Task: estimate the GGA-PBE result for WZ indium arsenide (in the InP lattice).
Answer: c44 18.90 GPa, polycrystalline Poisson's ratio ν (Hill average) 0.367, longitudinal acoustic velocity (polycrystalline average) 4.331 km/s, polycrystalline shear wave velocity 1.985 km/s and Debye temperature from elastic constants 223.5 K
Measurements on unstrained InAs (F-43m) find a Poisson's ratio of 0.3, a longitudinal speed of sound of 4.28 km/s and a transverse speed of sound of 2.35 km/s. Measurements on unstrained InAs (cubic, F-43m) find a Debye temperature of 251 K.

Task: estimate the MACE-MPA-0 (machine-learned potential) result for Mg5S4Se [Cm].
Answer: VRH shear modulus G 18.55 GPa, Hill-averaged Young's modulus 49.96 GPa, polycrystalline Poisson's ratio ν (Hill average) 0.347, longitudinal acoustic velocity (polycrystalline average) 5.902 km/s, polycrystalline shear wave velocity 2.858 km/s and Debye temperature from elastic constants 331.4 K

Q: What does GGA-PBEsol give for ZrWO5 [Pm] ((100) in-plane biaxial strain of -1.5%)?
A: The mean biaxial stress (tension positive) is -3.442 GPa.

Q: What does rev-vdW-DF2 give for ZrTaNbN3 [Imm2] (remark: doubtful: it includes the strain energy of another functional's geometry)?
A: The E_form is -1.5 eV per atom.

Q: What does PBE+D3(BJ) give for a sheet of SnCuO2 (remark: doubtful)?
A: The work function is 5.1 eV.

Task: estimate the GGA-PBEsol result for YTiGe [P4/nmm] ((001) in-plane biaxial strain of +2.4%).
Answer: D(E) averaged from about 0.2 eV below to about 0.2 eV above EF 1.056 states/eV per atom, strain energy Es 12.68 meV/atom and mean biaxial stress (tension positive) 4.288 GPa

Q: What does GGA-PBEsol give for Al4Sb3P [P-43m] (+1% uniaxial strain along [111])?
A: The CBM effective mass is 0.20 m0.

Task: estimate the SevenNet-0 (machine-learned potential) result for MgGa5P4 [R3m].
Answer: E_form -0.3 eV per atom